Computed values

[transition-state theory on r2SCAN+rVV10] clean (110) facet of W, H2O adsorbed on a full inhibitor layer of hexanethiol (bound by HexSH → C6H13S* + ½ H2; 6.1 per nm²), 1.48 nm² periodic slab, gas held at 10 Pa (remark: this method missed its lab check on layers' densities and losses; includes a rearrangement of the surface; the reference surface relaxed to a lower form): log10 of the equilibrium fractional coverage by the intact molecule, ignoring reactions (250 °C) = -10.7